First-principles data

crystal & symmetry & functional & remark & E_mix (ref. InAlAs2 and InAlP2, both Cm) [meV/atom] \\
\hline
In3Al3As5P & No. 8 & PBEsol+D3(BJ) & doubtful: it includes the strain energy of another functional's geometry & 2.247 \\